Simulation summary

Crystal, Space group, System, Functional, Remark, As 3d core-level shift (CLS) referenced to the ideal bulk crystal [eV], "As 3d BE shift due to initial-state effects, relative to the perfect lattice [eV]", Core-hole screening component of the arsenic 3d XPS chemical shift vs. the defect-free crystal [eV]
CuAu-I ordered In0.5Ga0.5As, P-4m2, "Te incorporated on the As sublattice (Te_As), In and Ga in alternate (001) planes (the real alloy is mostly random), charge +1, atom: As with 2 Ga at 2.48 Å and 2 In at 2.61 to 2.64 Å, 4.2 Å from the defect", r2SCAN ΔSCF, such values missed their lab check; one k-point can split like atoms by about 0.3 eV, 0.26, 0.26, 0.00